| Compound | Space group | Case | Method | Atomic volume [Å^3/atom] |
|---|---|---|---|---|
| InAlB2N4 | R3m | - | PET-OMAD-S (machine-learned potential) | 9.2 |
| AuCu5Sn6 | C2/m | -1.5% biaxial strain in the (010) plane | DFT-PBE | 19.8 |
| ordered Mg0.5Zn0.5Cl2 | P-4m2 | +1% [110] uniaxial strain | PET-MAD-S 1.6+D3(BJ) (machine-learned potential) | 24.6 |
| Hf2ZrTiSi4 | Pm | - | PET-MAD-S 1.6 (machine-learned potential) | 16.6 |